{"formula": "gallium(III) nitride", "case": "Mo interstitial, charge +1, spin 1/2, about C3v symmetry, nucleus: Ga with 4 N at 1.93 to 1.96 Å, 3.85 Å from the atom with the most spin, mean of 3 alike", "xc": "PBEsol on HSE06 geometries", "remark": "the isotropic part lacks core polarization", "Fermi contact term for ⁶⁹Ga [MHz]": 25.6, "b(⁶⁹Ga) (axial hf term, A∥ = a + 2b) [MHz]": 1.15}